{"formula": "Si0.5Ge0.5(100)-(2×1), with one H on each dimer atom, then modified (added O: 19.6 per nm²)", "case": "recoil ejection of SiO from the surface, kick along the outward normal to the group SiO as a whole with ligands that it shared with its neighbours, which has 2 Si-O, 1 Si-Ge and 1 O-Si bonds to the surface and whose Si lies 4.75 Å below the highest atom, 1.22 nm² cell at 0 K, one trajectory after a recoil of 16.37 eV", "xc": "r2SCAN molecular dynamics", "remark": "may be off, as the trajectory didn't conserve energy well", "out-of-plane translational kinetic energy of the SiO group at time 121.59 fs [eV]": 0.57, "out-of-plane translational kinetic energy of the SiO group at time 154.59 fs [eV]": 0.43, "out-of-plane translational kinetic energy of the SiO group at time 192.09 fs [eV]": 0.41, "out-of-plane translational kinetic energy of the SiO group at time 229.59 fs [eV]": 0.42, "out-of-plane translational kinetic energy of the SiO group at time 265.59 fs [eV]": 0.43}